[r2SCAN meta-GGA] PbFCl-type LaSF: net magnetic moment μ = 0.00 μB/atom
[r2SCAN+rVV10] Ag₃SbTe₄ (C2/m, #12), (1 1 1) slab: surface energy = 0.48 J m-2